r2SCAN gives Sc3SiN (#63) (remark: the magnetic order is undecided) a largest atom-resolved magnetic moment of 0.06 μ_B, a magnetization of 0.06 T, a magnitude of the spin polarisation P at the Fermi energy of 3 % and an energy of the lowest non-ferromagnetic order relative to the ferromagnetic state of 1 meV per magnetic atom.